{"formula": "ZnInGaO4 (indium gallium zinc oxide)", "sg": "#160", "case": "point defect Hf_In, ordered cell, q = +1, no phonon-electron scattering, n_def = 1e20 cm⁻³, isotropic average", "xc": "HSE06 (partly with r²SCAN force constants) + T-matrix and Boltzmann transport", "remark": "the same calculation in r2SCAN missed its lab check on dopants that give free carriers; the defect's scattering is probably a little low; the real, disordered material conducts heat much less well", "phonon thermal conductivity at 300 K with defect-induced force-constant changes but no mass difference [W/(m K)]": 24.1}
{"formula": "H in place of O at the 180° domain wall on (010) in polar orthorhombic (Pca21) HfO2", "case": "with the tetragonal pattern reversed and the polar layers in register, which is locally Pbca, charge +1, defect at (0.25, 0.75, 0.25) of the non-polar parent's cell, 3-fold O site, one defect per 53 Å² of wall", "xc": "PBEsol on r²SCAN+rVV10 geometries", "remark": "not checked against measurements; uncorrected for its images' field, which can attract the wall", "binding energy between defect and domain wall, E_b > 0 for attraction [eV]": 0.001, "unsigned energy difference of the defect between the two domains [eV]": 0.000}
{"formula": "Si(110) surface with each topmost Si atom bonded to one H atom", "case": "etch step (*Si)(*SiH)2SiF + HF(g) + H2O(g) → (*SiH)2SiF2 + *SiH + H2O(g) (HF breaking the Si-Si back bond, with H2O as the proton's relay), in-plane cell area of 1.25 nm²", "xc": "r²SCAN+rVV10", "remark": "the saddle covers only part of the step", "Si-F distance at the transition state (a bond that the reaction forms) [Å]": 1.67, "O-H distance at the transition state (a bond that the reaction forms) [Å]": 1.02, "Si-H distance at the transition state (a bond that the reaction forms) [Å]": 2.72, "scissile F–H bond length in the transition structure [angstrom]": 1.43, "scissile O–H bond length in the transition structure [angstrom]": 0.99, "TS bond distance of the Si–Si bond cleaved in the reaction [angstrom]": 3.78}
{"formula": "gaseous MoO2Br⁻", "case": "triplet, anion of: bromodioxomolybdenum", "xc": "B2GP-PLYP-D3(BJ)//ωB97X-D3(BJ)", "remark": "the singlet is spin-contaminated, so the true gap may differ much; a ground state's spin is unsure", "singlet energy relative to the triplet (without ZPE) [eV]": 0.10}
{"formula": "B-doped layered hexagonal GaN (16.7% of cation sites, layers held flat)", "case": "Ga40B8N48 SQS supercell, one configuration, coherent with wurtzite (0001) at 0% biaxial strain", "xc": "PBEsol", "remark": "the same calculation in HSE06 missed its lab check", "calculated bandgap (counting any defect levels) [eV]": 1.89}
{"formula": "the gas-phase reaction HfCl2(NH2)2 → HfCl2(NH2) + NH2", "xc": "ωB97M(2)//PBE0-D3(BJ)", "remark": "not checked against measurements", "bond dissociation enthalpy at 298 K [kJ mol⁻¹]": 445.2}
{"formula": "α-cristobalite SiO2(101) slab with 4.9 Si-H terminations per nm² of surface", "case": "reaction Si-H* + MoOCl4 → Si-(MoOCl4·H)*, supercell area of 1.63 nm²", "xc": "HSE06-D3(BJ)//r²SCAN+rVV10", "remark": "not checked against measurements", "reaction energy with the products still adsorbed, referenced to the separated reactants [eV]": -0.84}
{"formula": "CH3NH2 on Ni/Si-terminated NiSi(111)", "xc": "optB88-vdW//rev-vdW-DF2", "remark": "the same calculation in rev-vdW-DF2 missed its lab check", "adsorption energy E_ads (negative = bound) [eV]": -1.45, "ΔE_form with CH4, NH3 and H2 gases as the energy reference [eV]": -0.42}
{"formula": "HfF4(100) surface", "case": "reaction Hf(hfac)* + F* + Hhfac(g) → Hf(hfac)2* + HF(g) at a top Hf atom (originally bonded to 6 F), cell area 1.52 nm²", "xc": "rev-vdW-DF2//r²SCAN+rVV10", "remark": "not checked against measurements; a state may be metastable; crowded by its periodic images", "reaction energy of the ligand uptake step [eV]": 0.19}
{"formula": "O vacancy in the near-interface region of SiO2 on polar-face GaN", "case": "SiO2/GaN interface #2 (N-polar, (000-1)), 4.1 Å on the amorphous SiO2 side, bonded to 2 Si", "xc": "TASK", "remark": "one site in one model; a metastable level in HSE06; the same calculation in HSE06 missed its lab check", "(+2/+1) charge transition level above the VBM of GaN [eV]": 0.97, "(+1/0) charge transition level above the VBM of GaN [eV]": 0.51}
{"formula": "amorphous Si3N4 with 4.3×10¹⁴ cm⁻² NH2 and 4.3×10¹⁴ cm⁻² NH", "case": "reaction NH2* + BuSH → SBu* + NH3 (BuSH = butanethiol), supercell area of 1.16 nm²", "xc": "r²SCAN+rVV10", "remark": "not checked against measurements; its edge-sharing tetrahedra may be unusually reactive; one patch of a glass that a learned potential made; the slab has a lower form", "reaction energy with the products still adsorbed, referenced to the separated reactants [eV]": -0.73, "overall energy change of reaction from isolated reactants to isolated products [eV]": -0.19, "net reaction energy with reactants and products at infinite separation and the surface annealed [eV]": -0.32, "by-product desorption energy [eV]": 0.54}
{"formula": "an isolated pair of neutral Ne and Cl atoms", "case": "lowest electronic state found, relative to the separate atoms", "xc": "scalar-relativistic LDA", "remark": "not checked against measurements", "interatomic potential at 0.4 Å [eV]": 812.7, "interatomic potential at 0.45 Å [eV]": 618.1, "interatomic potential at 0.5 Å [eV]": 475.1, "interatomic potential at 0.6 Å [eV]": 268.1, "interatomic potential at 0.7 Å [eV]": 152.5, "interatomic potential at 0.8 Å [eV]": 89.94}
{"formula": "Cl-transfer step from adsorbed RuCl(CO)3 to the Ru(0001) surface, RuCl(CO)3* → Ru(CO)3* + Cl*", "xc": "rev-vdW-DF2", "d_TS(Ru-Cl), breaking bond [angstrom]": 2.61, "imaginary frequency of the transition state (magnitude, rigid slab) [1/cm]": 22, "net charge on the adsorbate at the saddle point (Bader partitioning) [e]": -1.16, "zero-point energy correction to the forward activation energy [eV]": -0.01}
{"formula": "the gas-phase abstraction MoOF4 + SiCl3 → MoOF3 + SiCl3F", "xc": "ωB97M-V//ωB97X-D3(BJ)", "remark": "this method missed its lab check on transition metals' reaction enthalpies", "ΔH_r(T = 298 K) [kJ mol⁻¹]": -232.7, "ΔG_rxn (100 °C, 1 bar) [kJ mol⁻¹]": -241.8, "ΔG_rxn (200 °C, 1 bar) [kJ mol⁻¹]": -243.9, "ΔG_rxn (300 °C, 1 bar) [kJ mol⁻¹]": -245.9, "ΔG_rxn (400 °C, 1 bar) [kJ mol⁻¹]": -247.8}
{"formula": "atomic P adsorbed on Si-terminated Mo3Si(110)", "xc": "RPBE//rev-vdW-DF2", "remark": "the same calculation in rev-vdW-DF2 missed its lab check", "formation energy w.r.t. PH3(g) + H2(g) [eV]": -0.97}
{"formula": "Si(nPr)Cl3 adsorbed on Si0.5Ge0.5(100)-(2×1), with one H on each dimer atom", "case": "non-dissociative adsorption, θ = 0.82 nm⁻²", "xc": "ωB97M-V//r²SCAN+rVV10", "remark": "not checked against measurements; one random arrangement of the alloy", "adsorption energy (negative if bound) [eV]": -0.54}
{"formula": "substrate-free ZrO2 film with a thickness of 8 cation layers, cut parallel to the (011) plane of the polar Pca21 crystal", "case": "polar axis [001], (1×2) surface cell of 76 Å² with 1 × (F⁻ adsorbed on the P+ surface, F substituted for O on the P− surface)", "xc": "r²SCAN on r²SCAN+rVV10 geometries", "remark": "not checked against measurements; includes the effect of the field from its faces' net charge; it may have no barrier to the lower form; rough, as the bare film leaves this phase; only metastable", "total-energy change from the pristine slab per charge pair introduced at the surfaces, with HF as reactant and H2O as product (negative = exothermic) [eV]": -0.571}
{"formula": "Gd,Ti-codoped t-Hf0.5Zr0.5O2 (P42/nmc) with 12.5% Gd and 6.25% Ti on the cation sublattice and 3.12% of O sites vacant for charge compensation", "case": "cell and ions relaxed to zero stress, single Hf13Zr13Gd4Ti2O62 SQS cell", "xc": "r²SCAN+rVV10", "remark": "not checked against measurements; the tetragonal cell is distorted, and is tetragonal only on average", "Hill average of the bulk modulus, K_H [GPa]": 159, "modulus of rigidity (Hill average) [GPa]": 51}
{"formula": "vacant Hf site on the (001) surface of C49-phase HfSi2 with mixed Hf/Si termination", "case": "unreconstructed surface", "xc": "r²SCAN", "remark": "not checked against measurements; its lowest form is Si vacancy plus Si on Hf's site; this ideal face wouldn't be stable in equilibrium", "E_f^eff at 300 °C (relative to stoichiometric bulk) [eV]": 0.41}
{"formula": "an isolated pair of neutral As and Pb atoms", "case": "lowest electronic state found, spin-unrestricted", "xc": "scalar-relativistic r²SCAN", "total spin squared ⟨S²⟩ at an interatomic distance of 0.35 Å": 0.76, "total spin squared ⟨S²⟩ at an interatomic distance of 0.4 Å": 1.76, "total spin squared ⟨S²⟩ at an interatomic distance of 0.45 Å": 3.76, "total spin squared ⟨S²⟩ at an interatomic distance of 0.5 Å": 3.76, "total spin squared ⟨S²⟩ at an interatomic distance of 0.6 Å": 3.76, "total spin squared ⟨S²⟩ at an interatomic distance of 0.7 Å": 0.77}
{"formula": "Yb-substituted polar orthorhombic ZrO2 with Yb on 18.8% of cation sites and 4.69% of the O sites vacant to compensate it", "case": "cell and ions relaxed to zero stress, single Zr26Yb6O61 SQS cell", "xc": "HSE06 on r²SCAN+rVV10 geometries", "remark": "not checked against measurements; the polar phase is strongly distorted; 4f levels left out", "calculated bandgap (counting any defect levels) [eV]": 5.12}
{"formula": "the gas-phase silylation ZnCl2 + SiH2Cl2 → Zn(SiHCl2)Cl + HCl", "xc": "transition-state theory with Eckart tunneling on PBE0-D3(BJ)//ωB97X-D3(BJ)", "remark": "not checked against measurements", "base-10 logarithm of the limiting high-pressure rate constant k_∞ in cm³ molecule⁻¹ s⁻¹ at 100 °C": -33.4, "base-10 logarithm of the limiting high-pressure rate constant k_∞ in cm³ molecule⁻¹ s⁻¹ at 200 °C": -29.1, "base-10 logarithm of the limiting high-pressure rate constant k_∞ in cm³ molecule⁻¹ s⁻¹ at 300 °C": -26.3, "base-10 logarithm of the limiting high-pressure rate constant k_∞ in cm³ molecule⁻¹ s⁻¹ at 400 °C": -24.2}
{"formula": "alpha-Al2O3", "sg": "R-3c", "case": "N on O's site next to N on O's site, charge +2, spin 1, about C1 symmetry, nucleus: Al with 4 O at 1.74 to 2.08 Å and 2 N at 1.94 to 2.08 Å, 1.94 Å from the atom with the most spin", "xc": "PBEsol on HSE06 geometries", "²⁷Al quadrupolar coupling constant [MHz]": 6.80, "net spin within the atom's Voronoi cell [electrons]": 0.047}
{"formula": "aqueous species Co(C5H10NO2S)(H2O)3⁺", "case": "octahedral, quartet, ligand bound by 1 amine N, 1 carboxyl O and 1 thioether S; ligand, in any protonation state: L-methioninate", "xc": "ωB97M-V/SMD//B3LYP-D4 with 12 explicit outer waters", "net IAO charge on the outer-sphere waters [e]": 0.15}
{"formula": "monoclinic arsenic telluride", "case": "point defect Zn_As, Wyckoff letter i, multiplicity 4, bonded to 6 Te, mean bond length 2.88 Å", "xc": "HSE06", "remark": "spin-orbit coupling matters here, and is left out; a charge may not be stable; this method missed its lab check", "(1+/1−) CTL above the VBM [eV]": 0.07, "(1+/1−) CTL below the CBM [eV]": 0.69}
{"formula": "the reaction HCl* → Cl* + H* on Si-terminated CoSi2(111) precovered with 16.1 Si per nm²", "case": "1.12 nm² cell", "xc": "RPBE//rev-vdW-DF2", "E_TS − E_IS, with the adsorbed reactant as initial state [eV]": 0.41, "reverse activation energy relative to the separately adsorbed products [eV]": 1.71, "transition-state energy relative to the gas-phase reactant [eV]": 0.45, "transition-state energy relative to that on the clean surface, both referenced to the gas phase [eV]": 0.08}
{"formula": "Ta on Mo's site beside a vacancy of Te in free-standing monolayer 2H-MoTe2", "xc": "rev-vdW-DF2", "remark": "not checked against measurements", "association energy (neutral defects, > 0 is attractive) [eV]": 0.14}
{"formula": "fourth transition state in the aqueous cleavage of the Hf-O bond of Hf(OH)3-OTi(OH)3 (a cluster model of doped or mixed HfO2) by HF2⁻", "case": "3 further explicit waters, etchant at 1 mol/L, a path on which the metal first binds the new group; at this point: Hf-O breaks", "xc": "ωB97M-V/SMD//B3LYP-D4", "Hf-O WBO (bond to leaving group)": 0.05, "IAO charge on the central Hf atom [e]": 1.83, "charge of the departing O atom in the intrinsic atomic orbital basis [e]": -0.78}
{"formula": "OH⁻ formation via the gas-phase ion-pair process S(OH) + e → OH⁻ + S⁺ + e", "xc": "ωB97M-V//ωB97X-D3(BJ)", "remark": "not checked against measurements; unsure, as CCSD(T) disagrees", "thermochemical threshold at 0 K [eV]": 12.05}
{"formula": "reaction CFClI2(g) + e⁻ → CFClI⁺(g) + I⁻(g) + e⁻", "xc": "CCSD(T)//ωB97X-D3(BJ)", "remark": "not checked against measurements", "thermochemical threshold at 0 K [eV]": 6.76}
{"formula": "a-In-Ga-Zn-O (In:Ga:Zn = 2:2:1) containing an H_i defect", "case": "168-atom model no. 2, E_F = E_CBM, chemical potential from ½H2", "xc": "HISS", "remark": "a learned potential made the glass; not checked against measurements", "minimum formation energy among the sites for charge +1 [eV]": -1.13, "energy of formation at the most favourable site (charge -1, only the hydride included at -1) [eV]": -0.19, "E_form at the most stable site (OH beside 2 trapped e⁻, q = -1) [eV]": -0.49}
{"formula": "α-In2Se3-type In2S3 bilayer with AcBbA BcCaB stacking and the fourfold-coordinated cations of both layers next to the interface", "case": "stacking written from the bottom layer up, anion sites capitalized, field-effect doping with two symmetric gates, 300 K electronic temperature, no relaxation upon doping", "xc": "rev-vdW-DF2 with spin-orbit coupling", "remark": "not checked against measurements; rough if the carriers fill a light pocket", "Fermi level relative to the valence band maximum at a hole density of 3×10¹³ cm⁻² [meV]": 41, "Fermi level relative to the valence band maximum at a hole density of 1×10¹³ cm⁻² [meV]": 70, "Fermi level relative to the valence band maximum at a hole density of 0.3×10¹³ cm⁻² [meV]": 101, "μ − E_CBM at an areal electron density of 0.3×10¹³ cm⁻² [meV]": 31, "μ − E_CBM at an areal electron density of 1×10¹³ cm⁻² [meV]": 98, "μ − E_CBM at an areal electron density of 3×10¹³ cm⁻² [meV]": 295}